crystal & symmetry & functional & remark & alloy formation enthalpy from the P2/m parent compounds Sb4Se3Te3 and Sb4Se3S3 [meV/atom] \\
\hline
ordered Sb2Se1.5TeS0.5 & Pm, no. 6 & LDA (VWN) & doubtful: it includes the strain energy of another functional's geometry & 16.71 \\